Computed values

potassium tin sulfide K2Sn2S5 (C2/c, monoclinic)
functional: r2SCAN+rVV10
electron mass (along c): 0.28 m_e
electron mass (normal to the bc plane): 0.96 m_e
electron mass (along b): 1.4 m_e

CoRh2 intermetallic (Cm, monoclinic)
functional: r²SCAN
resistivity times mean free path along worst axis: 9.84 ×10⁻¹⁶ Ω m²
spin polarisation of current: -1 %

La2Ga2Al5 intermetallic (P4/mmm, tetragonal)
functional: r²SCAN
absorption of a small sphere in water (400 to 700 nm): 9.3 μm²/μm³
absorption of a small sphere in water (700 to 1350 nm): 3.6 μm²/μm³

Ti3NbGa2 intermetallic (P4/mmm, tetragonal)
functional: r²SCAN
energy of formation: -0.36 eV per atom

FeRhGa2 intermetallic (P4/mmm, tetragonal)
functional: r²SCAN
resistivity times mean free path along worst axis: 30.8 ×10⁻¹⁶ Ω m²

potassium sodium hydride K5NaH6 (C2/m, monoclinic)
functional: r2SCAN+SOC
valence spin splitting: 0.00 meV
valence spin splitting coefficient α: 0.00 eV Å
conduction spin splitting: 0.00 meV
conduction spin splitting coefficient α: 0.00 eV Å

Sc6RuRh (I4/mmm)
functional: r²SCAN
net moment: 0.40 μB per atom

CeAcPa2O8 (I-4m2)
functional: r²SCAN
magnetisation: 0.068 T

Ni5SiAs (P4/mmm, tetragonal)
functional: r²SCAN
energy of formation: -0.34 eV per atom

lithium cobalt protactinium oxide LiCoPaO4 (Imma, orthorhombic)
functional: r2SCAN+U shifted to the HSE06 gap
refractive index at long wavelengths: 1.95
electronic permittivity: 3.81
refractive index at 589 nm: 1.99
birefringence at long wavelengths: 0.151
birefringence at 589 nm: 0.162
Abbe number: 34

glaserite-type Na3Fe(PO4)2
functional: HSE06
computed band gap: 3.84 eV

stannite Cu2HgSnTe4
functional: HSE06
computed least direct gap: 0.40 eV
computed band gap with spin-orbit coupling: 0.15 eV
computed least direct gap with spin-orbit coupling: 0.15 eV